Computed values

Mg5Li (P-62m) (on the lattice of Mg5Zn) was studied in vdW-DF3-opt1, where its calculated bandgap equals 0.00 eV. Within hybrid DFT (HSE06), GaHgS2 (No. 140) (keeping the InGaS2 lattice) is found to have a calculated bandgap of 0.00 eV. Pb2Si3 (No. 166) was studied in DFT-PBEsol (remark: without LO-TO splitting), where its ω_max(Γ) equals 444 1/cm. Hf3MoN4 (Pmm2) was studied in r2SCAN+rVV10, where its volume per atom equals 11.1 Å³/atom. As measured, unstrained Fe3Pt (Cu3Au (L1_2) type, ordered, Pm-3m) has a saturation moment per atom of 2.2 μB (extrapolated to 0 K, magnetization). L12 Fe3Pt (No. 221) ((111) plane strained biaxially by +3%, remaining dimensions unchanged) was studied in r2SCAN+SOC, where its magnetic moment equals 2.38 μB/atom. Within DFT-PBEsol, Zn2GeSiN4 (Pm) is found to have an incompressibility of 169 GPa. Within r2SCANh, La4Lu2O9 (No. 156) is found to have a calculated minimum direct band gap of 5.237 eV. Within DFT-PBEsol, N6TiW5 (No. 156) is found to have a volume per atom of 11.6 Å³/atom. Within SevenNet-l3i5 (machine-learned potential), AgBi2CuO4 (No. 12) is found to have a Voigt–Reuss–Hill shear modulus of 19.71 GPa, a polycrystalline Young's modulus (Hill) of 52.86 GPa, a maximum phonon frequency at Γ (simulation cell) of 613.8 1/cm, an E_mix (ref. CuBiO2 and AgBiO2, both C2/m) of -1.103 meV per atom, a polycrystalline Poisson's ratio ν (Hill average) of 0.341 and a longitudinal sound velocity v_l (polycrystalline) of 3.306 km s⁻¹. AuLuOS (No. 67) was studied in DFT-PBEsol (remark: doubtful: the gap is so narrow that the bands may be crossed or inverted), where its calculated minimum direct band gap equals 0.103 eV. Within HISS, Ba2Ni2Pt (No. 164) is found to have a calculated bandgap of 0.00 eV. Within PET-OMAD-S (machine-learned potential), Pd3Pt (No. 187) is found to have a volume per atom of 14.7 Å³/atom.